Compound; Case; Method; Remark; Electron-impact TICS at 100 eV [Å²]; Electron-impact TICS at 200 eV [Å²]; Electron-impact TICS at 500 eV [Å²]; Electron-impact TICS at 1000 eV [Å²]
gaseous YCl2(SH); name: dichloro(sulfanyl)yttrium; binary-encounter-Bethe (BEB) theory on G0W0 levels//ωB97X-D3(BJ); not checked against measurements; 14.7; 11.2; 6.34; 3.78
gaseous AcOtBu; name: tert-butyl acetate; binary-encounter-Bethe (BEB) theory on G0W0 levels//ωB97X-D3(BJ); not checked against measurements; 19.0; 15.4; 9.20; 5.61
gaseous NF2Br; name: bromodifluoroamine; binary-encounter-Bethe (BEB) theory on G0W0 levels//ωB97X-D3(BJ); not checked against measurements; 7.70; 6.58; 4.11; 2.56
gaseous NiOCl; name: chlorooxonickel; binary-encounter-Bethe (BEB) theory on G0W0 levels//ωB97X-D3(BJ); not checked against measurements; 7.94; 6.99; 4.59; 2.94
gaseous MnBr3; name: manganese tribromide; binary-encounter-Bethe (BEB) theory on G0W0 levels//ωB97X-D3(BJ); not checked against measurements; 15.1; 11.7; 6.82; 4.13
gaseous WF5(NEtMe); name: (ethylmethylamido)pentafluorotungsten; binary-encounter-Bethe (BEB) theory on G0W0 levels//ωB97X-D3(BJ); not checked against measurements; 20.1; 17.5; 11.1; 6.93
gaseous NbF5(thf); name: pentafluoro(tetrahydrofuran)niobium; binary-encounter-Bethe (BEB) theory on Hartree-Fock orbitals with an ωB97M-V threshold; not checked against measurements; 17.7; 15.7; 10.1; 6.37
gaseous SnH3(NCO); name: trihydrido(isocyanato)tin; binary-encounter-Bethe (BEB) theory on G0W0 levels//ωB97X-D3(BJ); not checked against measurements; 9.30; 7.42; 4.38; 2.66
gaseous TiO(OH)2; name: dihydroxooxotitanium; binary-encounter-Bethe (BEB) theory on G0W0 levels//ωB97X-D3(BJ); not checked against measurements; 9.35; 8.03; 5.04; 3.14
gaseous ZnCl2(AsH3); name: (arsine)dichlorozinc; binary-encounter-Bethe (BEB) theory on G0W0 levels//ωB97X-D3(BJ); not checked against measurements; 14.3; 11.4; 6.86; 4.25
gaseous NSi2H6; name: disilylaminyl radical; binary-encounter-Bethe (BEB) theory on G0W0 levels//ωB97X-D3(BJ); not checked against measurements; 10.1; 7.65; 4.32; 2.58
gaseous MoF5(SH); name: pentafluoro(sulfanyl)molybdenum; binary-encounter-Bethe (BEB) theory on G0W0 levels//ωB97X-D3(BJ); not checked against measurements; 13.5; 12.0; 7.74; 4.88
gaseous C2F3; name: trifluorovinyl radical; binary-encounter-Bethe (BEB) theory on G0W0 levels//ωB97X-D3(BJ); not checked against measurements; 6.76; 6.13; 4.01; 2.55
gaseous InH3; name: indium trihydride; binary-encounter-Bethe (BEB) theory on G0W0 levels//ωB97X-D3(BJ); not checked against measurements; 5.58; 4.52; 2.78; 1.73
gaseous BCl2(OtBu); name: (tert-butoxy)dichloroborane; binary-encounter-Bethe (BEB) theory on G0W0 levels//ωB97X-D3(BJ); not checked against measurements; 20.5; 16.2; 9.50; 5.75
gaseous BCl3(NH3); name: amminetrichloroboron; binary-encounter-Bethe (BEB) theory on G0W0 levels//ωB97X-D3(BJ); not checked against measurements; 14.9; 11.5; 6.61; 3.97
gaseous C2H2; name: acetylene; binary-encounter-Bethe (BEB) theory on G0W0 levels//ωB97X-D3(BJ); not checked against measurements; 4.43; 3.49; 2.03; 1.23
gaseous ZrEtCl3; name: trichloro(ethyl)zirconium; binary-encounter-Bethe (BEB) theory on G0W0 levels//ωB97X-D3(BJ); not checked against measurements; 19.7; 15.3; 8.80; 5.29
gaseous ZnMe(CF3); name: methyl(trifluoromethyl)zinc; binary-encounter-Bethe (BEB) theory on G0W0 levels//ωB97X-D3(BJ); not checked against measurements; 11.1; 10.0; 6.69; 4.32
gaseous [NbCl5]2; name: niobium pentachloride dimer; binary-encounter-Bethe (BEB) theory on G0W0 levels//ωB97X-D3(BJ); not checked against measurements; 41.1; 31.7; 18.2; 10.9
gaseous MoF5(NHtBu); name: (tert-butylamido)pentafluoromolybdenum; binary-encounter-Bethe (BEB) theory on G0W0 levels//ωB97X-D3(BJ); not checked against measurements; 22.9; 19.7; 12.4; 7.73
gaseous RhF2(OH); name: difluoro(hydroxo)rhodium; binary-encounter-Bethe (BEB) theory on G0W0 levels//ωB97X-D3(BJ); not checked against measurements; 9.69; 8.61; 5.56; 3.51
gaseous SiHF2Br; name: bromodifluorosilane; binary-encounter-Bethe (BEB) theory on G0W0 levels//ωB97X-D3(BJ); not checked against measurements; 8.64; 7.14; 4.36; 2.68
gaseous ScCl3; name: scandium trichloride; binary-encounter-Bethe (BEB) theory on G0W0 levels//ωB97X-D3(BJ); not checked against measurements; 13.0; 10.1; 5.80; 3.48
gaseous FeBr2; name: iron dibromide; binary-encounter-Bethe (BEB) theory on G0W0 levels//ωB97X-D3(BJ); not checked against measurements; 11.3; 8.90; 5.31; 3.26
gaseous Zn(OH)2; name: dihydroxozinc; binary-encounter-Bethe (BEB) theory on G0W0 levels//ωB97X-D3(BJ); not checked against measurements; 7.03; 6.41; 4.35; 2.84
gaseous WOCl4(OH2); name: aquatetrachlorooxotungsten; binary-encounter-Bethe (BEB) theory on G0W0 levels//ωB97X-D3(BJ); not checked against measurements; 21.4; 17.0; 9.98; 6.05